Simulation summary

With r2SCAN, we obtain for the 13 O atoms (those within 4 Å of the defect) at an O vacancy (charge 0; the missing O was bonded to 1 In, 2 Ga and 1 Zn; nearest metals Ga at 1.5 Å, Ga at 1.7 Å, Zn at 2.2 Å, In at 2.4 Å and Ga at 3.5 Å) in non-crystalline InGaZnO4 (remark: not checked against measurements; a learned potential made the glass) an average initial-state O 1s BE shift vs. the same atoms in the defect-free cell of 0.07 eV.